1. CaPd2Si2 (I4/mmm), (100) surface, 8.3 Å film: GGA-PBEsol work function Φ 4.18 eV
2. ZrGa3 (I4/mmm), (100) surface, 3.9 Å film: DFT-LDA work function Φ 3.89 eV
3. titanium monosilicide (TiSi) (Cmmm), (100) surface plane, 10.9 Å thick film: GGA-PBE work function Φ 3.87 eV
4. tetragonal tungsten disilicide(110) (I4/mmm), 11.3 Å thick film: GGA-PBEsol work function Φ 4.39 eV [experiment: WSi2 (I4/mmm): work function 4.62 eV]
5. PbTl, thin (112̄0)-oriented layer, approximately 10 Å thick, {110} in cubic notation, with tin replacing the outermost lead: DFT-LDA work function Φ 4.16 eV
6. W₃Nb₂(010) (Fmmm), 6.8 Å thick film: GGA-PBE work function Φ 4.71 eV
7. ReTi, thin (010)-oriented layer, approximately 9 Å thick, {110} in cubic notation, with aluminum replacing the outermost titanium: DFT-LDA work function Φ 4.82 eV
8. MoTaN(100) (P4/nmm), 6.1 Å thick film: r2SCAN meta-GGA work function Φ 3.81 eV
9. cobalt titanate (CoTiO₃) (R3̄), (0001) surface plane, 14.0 Å thick film: GGA-PBE work function Φ 4.75 eV
10. TiSi2, (001) film, about 7 Å thick, with Ta for the outermost Si: r2SCAN meta-GGA work function Φ 4.65 eV
11. WV(010) (Cmmm), 4.4 Å thick film: DFT-LDA work function Φ 4.90 eV
12. Co2NiSi6 (I4/mmm), (100) surface, 5.6 Å film: r2SCAN meta-GGA work function Φ 4.98 eV
13. MoTiSi₂(100) (Imm2), 6.2 Å thick film: DFT-LDA work function Φ 4.05 eV
14. Al₅Cu₂Ag₂Ni(010) (Cm), 4.1 Å thick film: GGA-PBE work function Φ 4.39 eV
15. NaHg2 (P6/mmm), (10-10) surface, 13.4 Å film: r2SCAN+D4+SOC work function Φ 3.88 eV
16. MnNaP(100) (P4/nmm), 5.6 Å thick film: GGA-PBE work function Φ 3.15 eV
17. calcium copper oxychloride (Ca₂CuO₂Cl₂) (I4/mmm), (100) surface plane, 7.6 Å thick film: DFT-LDA work function Φ 5.26 eV
18. Ag3Pd (Pm-3m), (111) surface, 4.7 Å film: GGA-PBE work function Φ 4.75 eV
19. fcc ruthenium(111), 10.9 Å thick film: GGA-PBE work function Φ 5.01 eV [experiment: Ru (P63/mmc): work function 4.52 eV (mean of literature values, surface cleanliness less certain)]
20. zirconium ditelluride (ZrTe₂) (P3̄m1), two-dimensional (2D) nanosheet, thickness of 2 layers: DFT-LDA work function Φ 5.15 eV
21. nickel germanide (NiGe) (Pmmn), (010) surface plane, 8.4 Å thick film: r2SCAN meta-GGA work function Φ 4.76 eV
22. AgFeAs (P4/nmm), (001) surface, 12.2 Å film: DFT-LDA (remark: doubtful) work function Φ 3.94 eV
23. NaCl-type scandium monocarbide(001), 18.5 Å thick film: BLYP work function Φ 3.66 eV
24. CuAl₂(100) (C2/m), 20.1 Å thick film: GGA-PBE work function Φ 4.19 eV